{"compound": "Al5Ni4Ti", "space_group": "P4/mmm, #123", "system": "ε_biax = +2% in the (001) plane", "method": "TPSS", "DOS near E_F (about ±0.2 eV) [states/eV per atom]": 0.497, "strain energy per atom [meV atom⁻¹]": 6.217, "mean biaxial stress (tension positive) [GPa]": 4.020}
{"compound": "Nb3HfC3Si", "space_group": "R3m, #160", "method": "DFT (PBEsol)", "DOS near E_F (about ±0.2 eV) [states/eV per atom]": 0.456}
{"compound": "PtCo2GeSi2", "space_group": "P4/mmm, #123", "method": "PBEsol+SOC", "DOS near E_F (about ±0.2 eV) [states/eV per atom]": 0.661}
{"compound": "Co2Pt5Ni3", "space_group": "C2/m", "system": "+1.6% biaxial strain in the (001) plane, other dimensions held", "method": "r2SCAN meta-GGA", "DOS near E_F (about ±0.2 eV) [states/eV per atom]": 0.867, "spin polarization near the Fermi level [%]": -62.73, "highest spin moment of any atom [μ_B]": 2.196}